Calculated properties

| compound | system | theory | remark | result |
|---|---|---|---|---|
| self-trapped holes (a peroxide at charge +2) in amorphous Ga-Zn oxide (Ga:Zn = 1:1) | on atoms within a few Å of an O site at the top of the valence band, originally bonded to Ga at 1.81 Å, Zn at 1.88 Å, Zn at 1.96 Å | HSE06 (relaxed in HSE06) | a learned potential made the glass; not checked against measurements, and a related check on crystals missed; one site in one model; includes a lasting rearrangement of the glass | effective electron–electron correlation energy U -1.34 eV |
| N on O's site in amorphous InGaZnO4 of low density (5.53 g/cm³) | at an O site originally bonded to Ga at 1.88 Å, Zn at 1.96 Å, Zn at 2.03 Å, Zn at 2.12 Å | HSE06 | a learned potential made the glass; not checked against measurements, and a related check on crystals missed; a single hole may be bound too weakly; one site in one model; includes a lasting rearrangement of the glass | effective electron–electron correlation energy U -0.83 eV |
| O interstitial in 3:1:1 (In:Ga:Zn) amorphous In-Ga-Zn oxide | site where it relaxes to a peroxide ion in the 0 charge state, with one O coordinated to In at 2.19 and 2.25 Å and the other to Zn at 2.05 Å and In at 2.23 Å | HSE06 (relaxed in HSE06) | a learned potential made the glass; not checked against measurements, and a related check on crystals missed; one site in one model; includes a lasting rearrangement of the glass | effective electron–electron correlation energy U -0.80 eV |
| dangling bond of Si3≡C• type near the SiO₂/4H-SiC(112̄0) interface | interface 2, depth 0.9 Å on the 4H-SiC side | HISS | one site in one model; the same calculation in HSE06 failed its lab check | effective electron correlation energy, U_eff, of the defect in charge state 0 2.43 eV |
| near-interface Si dangling bond with three O back-bonds at SiO₂/Si-strained Si₀.₇₅Ge₀.₂₅(001) | 3.6 Å from interface 2 on the amorphous SiO₂ side | HSE06 | one site in one model; this method missed its lab check | effective electron correlation energy, U_eff, of the defect in charge state 0 1.77 eV |
| interstitial O₂ in a-InGaZnO with In:Ga:Zn = 5:1:6 | at a void-edge site hosting molecular O₂ (S = 1) at q = 0, neither O coordinated to a metal | DD-PBE0 | a learned potential made the glass; not checked against measurements, and a related check on crystals missed; one site in one model; includes a lasting rearrangement of the glass | effective electron–electron correlation energy U 0.40 eV |
| O interstitial in an amorphous Ga-Zn mixed oxide (Ga:Zn = 5:1 by moles of metal) | O_a–O_b peroxo species when q = 0, r(O_a–Ga) = 2.00 Å, r(O_a–Zn) = 2.32 Å, r(O_b–Ga) = 1.89, 1.93 Å | r²SCAN | a learned potential made the glass; not checked against measurements, and a related check on crystals missed; a single hole may be bound too weakly; one site in one model | effective electron–electron correlation energy U -0.64 eV |
| H interstitial near the amorphous Al₂O₃/amorphous In₃GaZn₂O₈ interface | 3.2 Å from interface 1 in a-Al₂O₃, bonded to 1 O for q = +1 and to 2 Al + 1 Zn for q = -1 | HISS | one site in one model; its depth differs with its charge; the same calculation in HSE06 missed its lab check | effective electron correlation energy, U_eff, of the defect in charge state 0 -3.14 eV |